Computed values

We ran EAM (force field) on tetragonal Co2Ag (I4/mmm) and found that its cell volume per atom is 13 A^3/atom.